Simulation summary

With r2SCAN, we obtain for Mn4Ru2AlGa5 (I4mm) (remark: not the ground state; doubtful: the cell and its end members may not have kept one structure) an energy of mixing from Mn2RuAl3 and Mn2RuGa3 in the P4/mmm structure of -6.582 meV/atom. Calculations on Mn4Ru2Al3Ga3 (I4/mmm) with r2SCAN+rVV10 (remark: doubtful: the cell and its end members may not have kept one structure) yield an energy of mixing from Mn2RuAl3 and Mn2RuGa3 in the P4/mmm structure of 4.804 meV/atom.